Computed values

With PBEsol, we obtain for a 2D slab of WVSe$_{2}$Te$_{2}$ (remark: doubtful) a work function of 4.66 eV.
Calculations on a 2D slab of CeTe$_{3}$ (cerium tritelluride) (-1% biaxial strain in its plane) with r2SCAN+rVV10 yield a work function of 4.82 eV.
With r²SCAN, we obtain for a sheet of PdTaNbSe6 a work function of 5.19 eV.
Calculations on a 2D slab of MoReS$_{3}$Se (-0.5% biaxial strain in its plane) with PBEsol (remark: doubtful) yield a work function of 4.26 eV.
Calculations on a 2D slab of CrSbS$_{3}$ (chromium antimony trisulfide) (-1.2% biaxial strain in its plane) with WC (remark: doubtful) yield a work function of 5.14 eV.
Calculations on a sheet of WReS4 with PBEsol yield a work function of 4.36 eV.
Calculations on a 2D slab of MoReS$_{4}$ with PBE yield a work function of 4.47 eV.
Calculations on a 2D slab of TaMoS$_{4}$ with PBE yield a work function of 5.94 eV.
Calculations on a 2D slab of TiSeTe with PBE (remark: doubtful) yield a work function of 5.02 eV.
Calculations on a 2D slab of CuTe (copper monotelluride) with PBE yield a work function of 4.50 eV.
Calculations on a sheet of HfSnSe2Te2 (+3% biaxial strain in its plane) with PBE (remark: doubtful) yield a work function of 5.70 eV.
Calculations on a 2D slab of ZrSnSe$_{4}$ (on the lattice of ZrSnS4) with LDA yield a work function of 5.71 eV.
With PBEsol, we obtain for a sheet of NbW2S6 (-1% biaxial strain in its plane) a work function of 5.77 eV.
Calculations on a sheet of NdLaCl4 with PBEsol yield a work function of 3.86 eV.
With PBE, we obtain for a 2D slab of GeGaSbTe$_{4}$ (remark: doubtful) a work function of 4.46 eV.
With LDA, we obtain for a 2D slab of CuO (cupric oxide) a work function of 5.70 eV.
With LDA, we obtain for a 2D slab of WSe$_{2}$ (tungsten diselenide) a work function of 5.09 eV.
With PBE, we obtain for a 2D slab of AgHgI$_{2}$ a work function of 5.04 eV.
Calculations on a 2D slab of C (carbon) (-0.5% uniaxial strain in its plane, at right angles to a shortest lattice vector) with PBE yield a work function of 4.24 eV.
Calculations on a sheet of Ca2CuO2Br2 (+0.8% biaxial strain in its plane) with r²SCAN yield a work function of 5.62 eV.
With LDA, we obtain for a 2D slab of VWSe$_{4}$ (on the lattice of MoWSe4) (remark: doubtful) a work function of 5.61 eV.
With LDA, we obtain for a 2D slab of Hf$_{2}$ZrSnSe$_{8}$ (+1% biaxial strain in its plane) a work function of 5.92 eV.
Calculations on a 2D slab of TaS$_{2}$ (tantalum disulfide) with PBE yield a work function of 5.98 eV.
With PBE+SOC, we obtain for a 2D slab of Pt$_{2}$SeTe (on the lattice of Pt2STe) (remark: doubtful) a work function of 4.41 eV.
Calculations on a 2D slab of GeSSe (-3% biaxial strain in its plane) with PBE+D3(BJ) (remark: doubtful) yield a work function of 5.48 eV.
With PBEsol, we obtain for a 2D slab of MoReSe$_{4}$ (+2% biaxial strain in its plane) a work function of 4.36 eV.
Calculations on a 2D slab of Zr$_{2}$Sn$_{2}$SSe$_{7}$ with PBE+SOC yield a work function of 5.78 eV.
With PBE, we obtain for a 2D slab of HfTaSe$_{4}$ (-1% biaxial strain in its plane) a work function of 4.86 eV.
Calculations on a 2D slab of NbSe$_{2}$ (niobium diselenide) (+2.4% biaxial strain in its plane) with LDA yield a work function of 5.87 eV.
With PBE, we obtain for a 2D slab of VSnS$_{4}$ (+0.75% biaxial strain in its plane) a work function of 6.11 eV.
Calculations on a 2D slab of LaYTe$_{6}$ (+3% biaxial strain in its plane) with WC (remark: doubtful) yield a work function of 5.48 eV.
Calculations on a 2D slab of NbW$_{3}$O$_{8}$ with PBEsol yield a work function of 6.97 eV.